According to r2SCAN meta-GGA, P_Sb substitutional defect at a 30° Shockley partial with Ga core in gallium antimonide (GaSb) (F-43m) (Burgers vector 1/6⟨112⟩, line along ⟨110⟩, glide plane (111), core structure: glide set, with its core atoms paired along the line, one defect per 17.3 Å of line) (remark: this method missed its lab check in Si) has a defect–dislocation binding energy at E<sub>F</sub> = E<sub>V</sub> + 0.09 eV, positive for attraction of 0.20 eV and a defect–dislocation binding energy at E<sub>F</sub> = E<sub>V</sub> + 0.36 eV, positive for attraction of 0.20 eV.
According to dielectric-dependent r²SCAN hybrid on r²SCAN geometries, P_Si substitutional defect at a 90° Shockley partial with C core in silicon carbide (SiC) (F-43m) (Burgers vector 1/6⟨112⟩, line along ⟨110⟩, glide plane (111), core structure: glide set, with the double-period reconstruction, one defect per 12.3 Å of line) (remark: the same calculation in r2SCAN missed its lab check in Si) has a defect–dislocation interaction energy at defect charge q = +1, with attraction counted as positive of 0.30 eV.
At the HSE06 on r²SCAN geometries level, a vacancy on the In sublattice at the P core of the Lomer edge dislocation in indium phosphide (InP) (F-43m) (Burgers vector 1/2⟨110⟩, line along ⟨110⟩, glide plane (001), core structure: 5/7 ring, one defect per 16.7 Å of line) (remark: the same calculation in r2SCAN missed its lab check in Si; includes the potential of a charged line, which depends on the cell; the crystal between the cell's cores is strongly sheared; a neighbour fills the vacancy at the core or in the bulk) shows a defect–dislocation interaction energy at defect charge q = +1, with attraction counted as positive of 2.28 eV.
At the r2SCAN meta-GGA level, Ge on Ga's site at the perfect screw dislocation in GaAs (F-43m) (Burgers vector 1/2⟨110⟩, line along ⟨110⟩, core structure: glide set, reconstructed with a double period, one defect per 16.0 Å of line) (remark: this method missed its lab check in Si) shows a defect–dislocation binding energy at E<sub>F</sub> = E<sub>V</sub> + 0.14 eV, positive for attraction of 0.40 eV and a defect–dislocation binding energy at E<sub>F</sub> = E<sub>V</sub> + 0.79 eV, positive for attraction of 0.85 eV.
According to r²SCAN on PBEsol geometries, Zn on Ta's site at the ⟨100⟩ edge dislocation in Ta (Im-3m) (Burgers vector ⟨100⟩, line along ⟨011⟩, glide plane (011), one defect per 9.3 Å of line) (remark: this method missed its lab check) has a binding energy to the dislocation (positive = attractive) of 1.49 eV.
According to RPBE on PBEsol geometries, Ni on Ag's site at the 1/2⟨110⟩ edge dislocation in Ag (Fm-3m) (Burgers vector 1/2⟨110⟩, line along ⟨112⟩, glide plane (111), one defect per 9.9 Å of line) (remark: the same calculation in r2SCAN missed its lab check) has a binding energy to the dislocation (positive = attractive) of 0.13 eV.
According to HSE06 on r²SCAN geometries, Ga_Al substitutional defect at a 90° Shockley partial with Sb core in aluminum antimonide (AlSb) (F-43m) (Burgers vector 1/6⟨112⟩, line along ⟨110⟩, glide plane (111), core structure: glide set, with the double-period reconstruction, one defect per 17.5 Å of line) (remark: the same calculation in r2SCAN missed its lab check in Si) has a defect–dislocation interaction energy at defect charge q = 0, with attraction counted as positive of 0.03 eV.
At the r2SCAN meta-GGA level, substitutional Ir on the Si site at the 90° Shockley partial dislocation in silicon (Si) (Fd-3m) (Burgers vector 1/6⟨112⟩, line along ⟨110⟩, glide plane (111), core structure: glide set, with the double-period reconstruction, one defect per 15.4 Å of line) (remark: this method missed its lab check) shows a defect–dislocation binding energy at E<sub>F</sub> = E<sub>V</sub> + 0.07 eV, positive for attraction of 0.10 eV and a defect–dislocation binding energy at E<sub>F</sub> = E<sub>V</sub> + 0.59 eV, positive for attraction of 0.93 eV.
At the dielectric-dependent r²SCAN hybrid on r²SCAN geometries level, Al-site Co at a c-type TSD in aluminum nitride (AlN) (P6<sub>3</sub>mc) ([0001] Burgers vector, [0001] line, energetically preferred core among those found, defect–defect distance along the line 10.0 Å) (remark: the same calculation in r2SCAN missed its lab check in Si) shows a defect–dislocation interaction energy at defect charge q = -1, with attraction counted as positive of 1.10 eV.
At the HSE06 on r²SCAN geometries level, P_B at the B core of the 30° Shockley partial dislocation in boron arsenide (BAs) (F-43m) (Burgers vector 1/6⟨112⟩, line along ⟨110⟩, glide plane (111), core structure: glide set, with its core atoms paired along the line, one defect per 13.5 Å of line) (remark: the same calculation in r2SCAN missed its lab check in Si) shows a defect–dislocation interaction energy at defect charge q = 0, with attraction counted as positive of 1.81 eV.
At the r²SCAN on PBEsol geometries level, Nb substituting for Mo at a ⟨100⟩ edge dislocation in molybdenum (Mo) (Im-3m) (b = ⟨100⟩, line direction ⟨011⟩, slip plane (011), defect spacing of 8.9 Å along the line) (remark: this method missed its lab check in other metals) shows a binding energy to the dislocation (positive = attractive) of 0.28 eV.
At the HSE06 on r²SCAN geometries level, substitutional Pd on the Ge site at a perfect screw dislocation in germanium (Ge) (Fd-3m) (Burgers vector 1/2⟨110⟩, line along ⟨110⟩, core structure: glide set, reconstructed with a double period, one defect per 16.1 Å of line) (remark: the same calculation in r2SCAN missed its lab check in Si; an electronic state is unsure) shows a defect–dislocation interaction energy at defect charge q = 0, with attraction counted as positive of 1.56 eV.
According to RPBE on PBEsol geometries, Pt-site In impurity at the edge dislocation (b = 1/2⟨110⟩) in platinum (Pt) (Fm-3m) (b = 1/2⟨110⟩, ξ ∥ ⟨112⟩, (111) glide plane, defect repeated periodically every 9.6 Å along the line) (remark: the same calculation in r2SCAN missed its lab check in other metals) has a binding energy to the dislocation (positive = attractive) of 0.46 eV.
At the r²SCAN on PBEsol geometries level, molybdenum replacing aluminum at the 60-degree (1/2)⟨110⟩ dislocation in aluminum (Al) (Fm-3m) (b = 1/2⟨110⟩, ξ ∥ ⟨110⟩, (111) glide plane, defect repeated periodically every 8.5 Å along the line) (remark: this method missed its lab check; only the best place tried, as it's hardly bound or is repelled) shows a binding energy to the dislocation (positive = attractive) of -0.01 eV.
At the r2SCAN meta-GGA level, Co on Ga's site at the threading mixed (a+c) dislocation in GaN (P63mc) (Burgers vector 1/3⟨11-23⟩, line along [0001], glide plane (1-100), lowest core structure found, one defect per 10.4 Å of line) (remark: this method missed its lab check in Si; an electronic state is unsure; may not be converged with the cell's size; the clean core glided as it trapped holes) shows a defect–dislocation binding energy at E<sub>F</sub> = E<sub>V</sub> + 0.5 eV, positive for attraction of 1.46 eV and a defect–dislocation binding energy at E<sub>F</sub> = E<sub>V</sub> + 1.99 eV, positive for attraction of 1.03 eV.
At the r²SCAN on PBEsol geometries level, ruthenium replacing gold at the 60-degree (1/2)⟨110⟩ dislocation in gold (Au) (Fm-3m) (b = 1/2⟨110⟩, ξ ∥ ⟨110⟩, (111) glide plane, defect repeated periodically every 8.7 Å along the line) (remark: this method missed its lab check in other metals; relaxed with another moment than this method's; only the best place tried, as it's hardly bound or is repelled) shows a binding energy to the dislocation (positive = attractive) of 0.03 eV.
At the r²SCAN on PBEsol geometries level, Nb_i at the pure screw dislocation, b = (1/2)⟨111⟩, in niobium (Nb) (Im-3m) (1/2⟨111⟩ dislocation, line along ⟨111⟩, one defect every 8.5 Å along the dislocation) (remark: this method missed its lab check in other metals; may not be converged with the cell's size) shows a binding energy to the dislocation (positive = attractive) of 0.38 eV.
According to DFT (PBEsol), Ir-site Re impurity at the edge dislocation (b = 1/2⟨110⟩) in iridium (Ir) (Fm-3m) (b = 1/2⟨110⟩, ξ ∥ ⟨112⟩, (111) glide plane, defect repeated periodically every 9.4 Å along the line) (remark: the same calculation in r2SCAN missed its lab check in other metals) has a binding energy to the dislocation (positive = attractive) of 0.21 eV.
According to HSE06 on r²SCAN geometries, interstitial Li at the P core of the Lomer edge dislocation in GaP (F-43m) (Burgers vector 1/2⟨110⟩, line along ⟨110⟩, glide plane (001), core structure: 5/7 ring, one defect per 15.4 Å of line) (remark: the same calculation in r2SCAN missed its lab check in Si; may be much too strong, as the cell's other dislocations add to the shear; the core shifts or is rebuilt, so it depends on the defects' spacing; includes the potential of a charged line, which depends on the cell; the crystal between the cell's cores is strongly sheared) has a defect–dislocation interaction energy at defect charge q = +1, with attraction counted as positive of -0.08 eV.
According to HSE06 on r²SCAN geometries, Zn on Al's site at the P core of the 30° Shockley partial in AlP (F-43m) (Burgers vector 1/6⟨112⟩, line along ⟨110⟩, glide plane (111), core structure: glide set, with its core atoms paired along the line, one defect per 15.5 Å of line) (remark: the same calculation in r2SCAN missed its lab check in Si; includes the potential of a charged line, which depends on the cell) has a defect–dislocation binding energy at E<sub>F</sub> = E<sub>V</sub> + 1.08 eV, positive for attraction of 0.46 eV and a defect–dislocation binding energy at E<sub>F</sub> = E<sub>V</sub> + 1.72 eV, positive for attraction of 0.46 eV.
According to HSE06 on r²SCAN geometries, Zn_i at the 90° Al-core Shockley partial in aluminum arsenide (AlAs) (F-43m) (Burgers vector 1/6⟨112⟩, line along ⟨110⟩, glide plane (111), core structure: glide set, with the double-period reconstruction, one defect per 16.1 Å of line) (remark: the same calculation in r2SCAN missed its lab check in Si; includes the potential of a charged line, which depends on the cell) has a defect–dislocation binding energy at E<sub>F</sub> = E<sub>V</sub> + 0.94 eV, positive for attraction of 1.60 eV and a defect–dislocation binding energy at E<sub>F</sub> = E<sub>V</sub> + 1.68 eV, positive for attraction of 1.24 eV.
At the r2SCAN meta-GGA level, Mg interstitial at the perfect screw (0°) dislocation in boron nitride (BN) (F-43m) (Burgers vector 1/2⟨110⟩, line along ⟨110⟩, lowest-energy core found, one defect per 10.2 Å of dislocation line) (remark: this method missed its lab check in Si) shows a defect–dislocation binding energy at midgap E<sub>F</sub>, q = 0 at the core and q = +2 in the bulk, positive for attraction of 7.88 eV, a defect–dislocation interaction energy at defect charge q = +2, with attraction counted as positive of 5.72 eV, a defect–dislocation interaction energy at defect charge q = +1, with attraction counted as positive of 7.63 eV, a defect–dislocation interaction energy at defect charge q = 0, with attraction counted as positive of 7.64 eV and a defect–dislocation interaction energy at defect charge q = -2, with attraction counted as positive of 9.51 eV.